Simulation summary

When beta-ErH2 (Fm-3m) is calculated with DFT-r2SCAN, the magnetization M is 0.86 Bohr magnetons per atom.
We ran HSE06@PBE on ordered In0.75Al0.25N (Pm, #6) and found that its computed minimum direct energy gap is 1.202 eV.